RuNbB$_3$ [Cmcm, #63] was studied in DFT-PBEsol, where its net magnetization equals 0.0 Bohr magnetons per atom.
Tl$_4$Pt [Im$\bar{3}$m, #229] was studied in DFT-PBEsol, where its net magnetization equals 0.0 Bohr magnetons per atom.
BiAu$_2$Cs$_4$P [Amm2, #38] was studied in r2SCAN+rVV10, where its net magnetization equals 0.0 Bohr magnetons per atom.
Within DFT-r2SCAN, CsCd4P3 [P4/mmm] is found to have a net magnetization of 0.0 Bohr magnetons per atom.
LaRhSb [Pnma] was studied in r2SCAN+rVV10, where its net magnetization equals 0.0 Bohr magnetons per atom.
platinum diselenide [P2$_1$/c, #14] was studied in r2SCAN+D4, where its net magnetization equals 0.0 Bohr magnetons per atom.
BaNaP [P$\bar{6}$2m, #189] was studied in r2SCANh, where its net magnetization equals 0.0 Bohr magnetons per atom.
Within rev-vdW-DF2, Sn2SF2 [C2/m] is found to have a net magnetization of 0.0 Bohr magnetons per atom.
Within DFT-PBE, BaSi$_3$ [P6$_3$/mmc, #194] is found to have a net magnetization of 0.0 Bohr magnetons per atom.
Within DFT-PBEsol, WZrSrN$_3$ [P3m1, #156] is found to have a net magnetization of 0.0 Bohr magnetons per atom.
CaSbO$_2$I [P2$_1$/m, #11] was studied in r2SCAN+rVV10, where its net magnetization equals 0.0 Bohr magnetons per atom.
Cs$_2$S$_3$O$_6$ [C2/c, #15] was studied in r2SCAN+rVV10, where its net magnetization equals 0.0 Bohr magnetons per atom.